DFT results

inverse spinel dizinc stannate (space group Imma) by derived from HSE06, and from the study of self-trapping (r2SCAN, with the carrier's self-interaction removed), with any spin-orbit correction -> calculated band gap (including any spin-orbit correction) minus the self-trapped hole level depth 1.87 eV